According to r2SCAN+rVV10, In2TeS2 (I4_1md) has a lowest optical phonon frequency at Γ of 30 1/cm, a highest zone-centre vibrational frequency including the LO shift of 349 1/cm and an average frequency ω_avg of the polar lattice vibrations of 87 1/cm.

At the G₀W₀@r2SCAN (with r2SCAN's spin-orbit coupling added) level, Hf(CN2)2 (Pbcn) shows a computed minimum direct band gap (G0W0+SOC) of 4.65 eV and a computed offset of the smallest direct gap above the band gap in G0W0 with SOC of 0.00 eV.